Computed values

Ru₃Ti₂Y (space group P4/mmm) was studied in MACE-MPA-0 (machine-learned potential), where its shear modulus (Hill average) equals 67.48 GPa, its Young's modulus (Hill average) equals 178.0 GPa, its elastic constant C11 equals 338.9 GPa, its elastic constant C12 equals 67.08 GPa, its elastic constant C13 equals 96.41 GPa and its elastic constant C33 equals 281.5 GPa.
A two-dimensional structure of CoTaTe₅ (space group Cmcm) (layer count 1) was studied in DFT-PBEsol, where its work function equals 5.0 eV.
Within DFT-PBEsol, Ir₈V (space group I4/mmm) is found to have a volume of 14 Å³ per atom.
Germanium incorporated on the phosphorus sublattice (site 1 of 2) in In₆P₂As₃Sb (space group C2) (1 out of 6) was studied in PET-MAD-S 1.6 (machine-learned potential), where its substitution energy equals 1.2 eV.
A neutral tellurium antisite on the zinc site (next to 1 S, 1 Se and 2 Te) in ordered ZnS₀.₁₂₅Se₀.₁₂₅Te₀.₇₅ (space group Pmm2) (32-atom simulation cell, with respect to the elemental phases) was studied in MACE-MPA-0+D3(BJ) (machine-learned potential), where its formation energy equals 2.3 eV.
Within optPBE-vdW, a neutral iodine-site vacancy (site 1 of 2) in NbOBrI₂ (space group C2) (30 atoms per supercell) (remark: doubtful: differences from other cells or methods may come from unequal k-meshes, smearings or other settings) is found to have a largest spin moment on one atom of 0.318 μB.
In substituting for Ga in GaSn2Sb (space group I-42d) (1 in 8) was studied in hybrid DFT (HSE06), where its density of states within about 0.4 eV of the Fermi level equals 0.046 states/eV per atom.
When InP (cubic, F-43m) is measured, the electron affinity is 4.4 eV. The (001) surface of InP (space group P42/mnm) (14.6 Å film) was studied in vdW-DF3-opt2, where its electron affinity equals 4.7 eV.
Rb2LiAs (space group Cmcm) was studied in PET-MAD-S 1.6+D3(BJ) (machine-learned potential), where its bulk modulus equals 17 GPa.
Zr₂Ni₂Ge₃ (space group Cmcm) was studied in DFT-PBEsol, where its computed band gap equals 0.0 eV.
Within rev-vdW-DF2, kermesite (antimony oxysulfide) (space group P-1) is found to have a hole mass (harmonic mean over directions) of 1.074 m_e.
Within DFT (LDA), a neutral indium antisite on the arsenic site (site 4 of 4) in In₇PAs₄Sb₂ (space group R3m) (42 atoms per supercell) is found to have a computed gap between filled and empty levels of 0.000 eV.
Within vdW-DF3-opt2, CoNbGe(001) surface (space group Pnma) (7.1 Å thick layer) is found to have a computed band gap of 0.0 eV.
Neutral nitrogen at an interstitial site in Ca₃AsP₂ (space group P-62m) (36-atom simulation cell, with respect to the elemental phases) was studied in r2SCAN+rVV10, where its formation energy equals 0.2 eV.
The (010) surface of Ga4N2PAs (space group Cm) (5.3 Å film) was studied in DFT (LDA), where its ionization energy equals 5.4 eV.
A neutral oxygen-site vacancy in a sheet of vanadium trifluoride oxide (40 atoms per supercell) was studied in HISS (remark: doubtful: differences from other cells or methods may come from unequal k-meshes, smearings or other settings), where its largest spin moment on one atom equals 1.529 μB.